Mo2NiRh6 (space group C2/m)
functional: r2SCAN meta-GGA
interband ε2 (3 eV): 26
interband ε2 (5 eV): 6.3

LaMgAuZn (space group F-43m)
functional: r2SCAN meta-GGA
interband ε2 (3 eV): 9.6
interband ε2 (5 eV): 5.7

HfTaV4 (space group F-43m)
functional: r2SCAN meta-GGA
interband ε2 (0.5 eV): 94
interband ε2 (0.75 eV): 48
interband ε2 (1 eV): 38
interband ε2 (1.25 eV): 32
interband ε2 (1.5 eV): 30
interband ε2 (2 eV): 39

YGeS (space group I4/mmm)
functional: r2SCAN meta-GGA
interband ε2 (0.5 eV): 4.0
interband ε2 (0.75 eV): 7.7
interband ε2 (1 eV): 3.6
interband ε2 (1.25 eV): 8.9
interband ε2 (1.5 eV): 15
interband ε2 (2 eV): 3.8

Ca2PtZn3 (space group P6_3/mmc)
functional: r2SCAN meta-GGA
interband ε2 (0.5 eV): 80
interband ε2 (0.75 eV): 64
interband ε2 (1 eV): 26
interband ε2 (1.25 eV): 17
interband ε2 (1.5 eV): 16
interband ε2 (2 eV): 16

YbF2 (space group P4_2/mnm)
functional: r2SCAN meta-GGA
interband ε2 (0.5 eV): 0.91
interband ε2 (0.75 eV): 0.32
interband ε2 (1 eV): 0.20
interband ε2 (1.25 eV): 0.17
interband ε2 (1.5 eV): 0.17
interband ε2 (2 eV): 0.32

RhPd2Sn4 (space group R-3m)
functional: r2SCAN meta-GGA
interband ε2 (0.5 eV): 28
interband ε2 (0.75 eV): 30
interband ε2 (1 eV): 29
interband ε2 (1.25 eV): 24
interband ε2 (1.5 eV): 16
interband ε2 (2 eV): 21

Gd2Co2Hg (space group Cmmm)
functional: r2SCAN meta-GGA
interband ε2 (0.5 eV): 55
interband ε2 (0.75 eV): 42
interband ε2 (1 eV): 30
interband ε2 (1.25 eV): 22
interband ε2 (1.5 eV): 19
interband ε2 (2 eV): 18

Y2Pt5B (space group Cm)
functional: r2SCAN meta-GGA
interband ε2 (3 eV): 12
interband ε2 (5 eV): 8.8

LaAgAl (space group P-62m)
functional: r2SCAN meta-GGA
interband ε2 (0.5 eV): 57
interband ε2 (0.75 eV): 43
interband ε2 (1 eV): 43
interband ε2 (1.25 eV): 33
interband ε2 (1.5 eV): 28
interband ε2 (2 eV): 22

Yb2SnGe2 (space group P4/mbm)
functional: r2SCAN meta-GGA
interband ε2 (3 eV): 12
interband ε2 (5 eV): 6.9

Cu5ZnIn2 (space group P4/mmm)
functional: r2SCAN meta-GGA
interband ε2 (0.5 eV): 20
interband ε2 (0.75 eV): 3.9
interband ε2 (1 eV): 1.6
interband ε2 (1.25 eV): 0.98
interband ε2 (1.5 eV): 1.1
interband ε2 (2 eV): 13

LaAgZn2 (space group Pnma)
functional: r2SCAN meta-GGA
interband ε2 (0.5 eV): 96
interband ε2 (0.75 eV): 69
interband ε2 (1 eV): 38
interband ε2 (1.25 eV): 23
interband ε2 (1.5 eV): 20
interband ε2 (2 eV): 20

Ca4In3Si (space group Pmm2)
functional: r2SCAN meta-GGA
interband ε2 (0.5 eV): 9.8
interband ε2 (0.75 eV): 7.9
interband ε2 (1 eV): 9.3
interband ε2 (1.25 eV): 10
interband ε2 (1.5 eV): 20
interband ε2 (2 eV): 19

LiLa2Ir4Ge3 (space group P-4m2)
functional: r2SCAN meta-GGA
interband ε2 (3 eV): 15
interband ε2 (5 eV): 8.6

CaCu2In (space group Pnma)
functional: r2SCAN meta-GGA
interband ε2 (0.5 eV): 45
interband ε2 (0.75 eV): 48
interband ε2 (1 eV): 55
interband ε2 (1.25 eV): 45
interband ε2 (1.5 eV): 31
interband ε2 (2 eV): 17

Zr6Ni16Ga7 (space group Fm-3m)
functional: r2SCAN meta-GGA
interband ε2 (0.5 eV): 136
interband ε2 (0.75 eV): 56
interband ε2 (1 eV): 33
interband ε2 (1.25 eV): 29
interband ε2 (1.5 eV): 26
interband ε2 (2 eV): 23

Hf2Ta2Al3 (space group P6/mmm)
functional: r2SCAN meta-GGA
interband ε2 (0.5 eV): 60
interband ε2 (0.75 eV): 56
interband ε2 (1 eV): 44
interband ε2 (1.25 eV): 39
interband ε2 (1.5 eV): 39
interband ε2 (2 eV): 29

Ti4C2ON (space group P2/m)
functional: r2SCAN meta-GGA
interband ε2 (3 eV): 8.2
interband ε2 (5 eV): 9.2

YNiZn3 (space group P21/m)
functional: r2SCAN meta-GGA
interband ε2 (0.5 eV): 110
interband ε2 (0.75 eV): 65
interband ε2 (1 eV): 42
interband ε2 (1.25 eV): 30
interband ε2 (1.5 eV): 20
interband ε2 (2 eV): 13

hexagonal Mn3Sn (space group P63/mmc)
functional: r2SCAN meta-GGA
interband ε2 (0.5 eV): 85
interband ε2 (0.75 eV): 53
interband ε2 (1 eV): 33
interband ε2 (1.25 eV): 27
interband ε2 (1.5 eV): 24
interband ε2 (2 eV): 18

PtAgAuZn (space group P4mm)
functional: r2SCAN meta-GGA
interband ε2 (3 eV): 7.7
interband ε2 (5 eV): 5.4

Ca2AuGe2 (space group C2/m)
functional: r2SCAN meta-GGA
interband ε2 (0.5 eV): 13
interband ε2 (0.75 eV): 9.0
interband ε2 (1 eV): 8.7
interband ε2 (1.25 eV): 11
interband ε2 (1.5 eV): 15
interband ε2 (2 eV): 15

Gd3RhAl3Ge2 (space group P-62m)
functional: r2SCAN meta-GGA
interband ε2 (0.5 eV): 13
interband ε2 (0.75 eV): 9.2
interband ε2 (1 eV): 13
interband ε2 (1.25 eV): 21
interband ε2 (1.5 eV): 25
interband ε2 (2 eV): 19